r²SCAN on HSE06 geometries gives the tantalum–zirconium complex (TaHf–ZrHf) in monoclinic HfO2 in No. 14 (q = -1, S = 1, approximate C1 symmetry) a total spin-up minus spin-down population of the Hf atoms of 0.21 electrons, a total spin-up minus spin-down population of the O atoms of 0.55 electrons, a total spin-up minus spin-down population of the Ta atoms of 1.17 electrons and a total spin-up minus spin-down population of the Zr atoms of 0.07 electrons.